With r2SCAN, we obtain for an O atom (bonded to 2 In and 1 Zn; 3.84 Å from the defect) at an O vacancy holding one H (charge -1; as H on metal; the missing O was bonded to 2 Ga and 1 Zn; nearest metals Zn at 1.6 Å, Ga at 1.7 Å, Ga at 1.9 Å, Ga at 3.2 Å and Ga at 3.2 Å) in amorphous InGaZnO_x (In/Ga/Zn molar ratio 1/4/1) (remark: such values missed their lab check; a learned potential made the glass; metals trap two of the electrons, and in HSE06 such forms are almost never as stable as charge +1) a ¹⁷O quadrupole coupling C_Q (eQV_zz/h) of 5.57 MHz and a quadrupolar asymmetry of 0.46.
With LAK on r2SCAN geometries, we obtain for an O atom (bonded to 4 Zn at 1.92 to 2.03 Å) in amorphous gallium zinc oxide with an atomic Ga:Zn ratio of 1:1 (pristine, quenched model 3) (remark: such values missed their lab check; a learned potential made the glass) a ¹⁷O quadrupole coupling C_Q (eQV_zz/h) of -2.44 MHz.
Calculations on an O atom (bonded to 2 In and 1 Ga; 3.34 Å from the defect) at an O vacancy with one H 3.7 Å away (charge -1; as H on metal; the missing O was bonded to 1 In and 2 Ga; the metals nearest to the vacant site are In at 1.5 Å, In at 2.0 Å, In at 2.4 Å, In at 3.3 Å and Ga at 3.3 Å) in amorphous indium gallium oxide with an atomic In:Ga ratio of 1:1 with HSE06 on r2SCAN geometries (remark: such values missed their lab check; a learned potential made the glass; it may ionize in a larger cell; metals trap two of the electrons, and in HSE06 such forms are almost never as stable as charge +1) yield a ¹⁷O quadrupole coupling C_Q (eQV_zz/h) of 5.34 MHz.
With r2SCAN with semicore states, we obtain for an O atom (bonded to 2 In and 1 Ga at 1.83 to 2.16 Å) in amorphous In-Ga oxide (In:Ga = 2:1) (defect-free, quenched sample 5) (remark: such values missed their lab check; a learned potential made the glass) a ¹⁷O quadrupole coupling C_Q (eQV_zz/h) of 5.31 MHz.
With r2SCAN, we obtain for an O atom (bonded to 3 Ga; 3.38 Å from the defect) at interstitial H (charge -1; as a hydroxyl; nearest metals Ga at 2.3 Å, Ga at 2.3 Å, Zn at 3.0 Å, Ga at 3.0 Å and Ga at 3.1 Å) in amorphous gallium zinc oxide with an atomic Ga:Zn ratio of 5:1 (remark: such values missed their lab check; a learned potential made the glass; the structure isn't a minimum in HSE06; metals trap two of the electrons) a ¹⁷O quadrupole coupling C_Q (eQV_zz/h) of 5.67 MHz and a quadrupolar asymmetry of 0.63.
With HSE06 on r2SCAN geometries, we obtain for an O atom (bonded to 2 In and 2 Zn; 3.59 Å from the defect) at interstitial H (charge -1; as H on metal; nearest metals Zn at 1.6 Å, In at 2.2 Å, Zn at 2.6 Å, Ga at 2.7 Å and Ga at 3.1 Å) in amorphous InGaZnO_x (In/Ga/Zn molar ratio 1/3/6) (remark: such values missed their lab check; a learned potential made the glass; usually not the lowest form at this charge; includes a lasting rearrangement of the glass) a ¹⁷O quadrupole coupling C_Q (eQV_zz/h) of -3.49 MHz.
Calculations on an O atom (bonded to 3 In and 1 Ga; 3.18 Å from the defect) at an O vacancy holding two H (charge +2; as one H on metal and a hydroxyl; the missing O was bonded to 3 Ga; nearest metals Ga at 1.9 Å, Ga at 2.2 Å, Ga at 2.3 Å, In at 3.5 Å and Ga at 3.7 Å) in amorphous indium gallium oxide with an atomic In:Ga ratio of 1:5 with HSE06 on r2SCAN geometries (remark: such values missed their lab check; a learned potential made the glass) yield a ¹⁷O quadrupole coupling C_Q (eQV_zz/h) of -2.35 MHz.
With r2SCAN with semicore states, we obtain for an O atom (bonded to 5 In at 2.12 to 2.62 Å) in amorphous In-Zn oxide (In:Zn = 5:1) (defect-free, quenched sample 4) (remark: such values missed their lab check; a learned potential made the glass) a ¹⁷O quadrupole coupling C_Q (eQV_zz/h) of 3.72 MHz.
Calculations on an O atom (bonded to 3 Ga; 2.68 Å from the defect) at an O vacancy (charge 0; the missing O was bonded to 1 In and 2 Ga; nearest metals In at 1.6 Å, Ga at 1.7 Å, Ga at 2.4 Å, Ga at 3.2 Å and Ga at 3.7 Å) in amorphous In-Ga oxide (In:Ga = 1:2) with LAK on r2SCAN geometries (remark: such values missed their lab check; a learned potential made the glass) yield a ¹⁷O quadrupole coupling C_Q (eQV_zz/h) of 4.07 MHz.
Calculations on an O atom (bonded to 1 In, 2 Ga and 1 Zn at 1.94 to 2.27 Å) in amorphous InGaZnO_x (In/Ga/Zn molar ratio 1/2/1) (pristine, quenched model 7) with LAK on r2SCAN geometries (remark: such values missed their lab check; a learned potential made the glass) yield a ¹⁷O quadrupole coupling C_Q (eQV_zz/h) of 1.15 MHz.
Calculations on an O atom (bonded to 1 Ga and 3 Zn; 3.62 Å from the defect) at interstitial H (charge -1; as H on metal; nearest metals Zn at 1.8 Å, Zn at 1.8 Å, Zn at 2.6 Å, Zn at 2.8 Å and Zn at 2.8 Å) in amorphous Ga-Zn oxide (Ga:Zn = 1:5) with LAK on r2SCAN geometries (remark: such values missed their lab check; a learned potential made the glass; usually not the lowest form at this charge) yield a ¹⁷O quadrupole coupling C_Q (eQV_zz/h) of -3.14 MHz.
With r2SCAN, we obtain for an O atom (bonded to 4 Zn; 3.32 Å from the defect) at an O vacancy holding one H (charge +1; as H on metal; the missing O was bonded to 4 Zn; nearest metals Zn at 1.9 Å, Zn at 2.0 Å, Zn at 2.1 Å, Zn at 2.7 Å and Zn at 3.4 Å) in amorphous indium zinc oxide with an atomic In:Zn ratio of 1:3 (remark: such values missed their lab check; a learned potential made the glass) a ¹⁷O quadrupole coupling C_Q (eQV_zz/h) of -2.31 MHz and a quadrupolar asymmetry of 0.63.
Calculations on an O atom (bonded to 3 Ga; 2.24 Å from the defect) at an O vacancy (charge +2; the missing O was bonded to 3 Ga; nearest metals Ga at 1.7 Å, Ga at 2.1 Å, Ga at 2.8 Å, Ga at 3.1 Å and Ga at 3.6 Å) in amorphous Ga2O3 with r2SCAN (remark: such values missed their lab check; a learned potential made the glass; includes a lasting rearrangement of the glass; the sign means little, as η is near 1) yield a ¹⁷O quadrupole coupling C_Q (eQV_zz/h) of 3.69 MHz and a quadrupolar asymmetry of 0.99.
With LAK on r2SCAN geometries, we obtain for an O atom (bonded to 2 In and 2 Ga; 3.49 Å from the defect) at an O vacancy holding one H (charge -1; as H on metal; the missing O was bonded to 2 In, 1 Ga and 1 Zn; nearest metals In at 1.7 Å, Zn at 2.2 Å, Ga at 2.3 Å, In at 3.1 Å and Ga at 3.4 Å) in amorphous InGaZnO_x (In/Ga/Zn molar ratio 2/3/1) (remark: such values missed their lab check; a learned potential made the glass; it may ionize in a larger cell; metals trap two of the electrons, and in HSE06 such forms are almost never as stable as charge +1) a ¹⁷O quadrupole coupling C_Q (eQV_zz/h) of 3.50 MHz.
With LAK on r2SCAN geometries, we obtain for an O atom (bonded to 3 In and 1 Zn; 3.68 Å from the defect) at interstitial H (charge +1; as a hydroxyl; nearest metals Zn at 2.3 Å, In at 2.4 Å, In at 2.6 Å, In at 2.7 Å and In at 3.5 Å) in amorphous In-Ga-Zn oxide (In:Ga:Zn = 3:2:1) (remark: such values missed their lab check; a learned potential made the glass) a ¹⁷O quadrupole coupling C_Q (eQV_zz/h) of 2.17 MHz.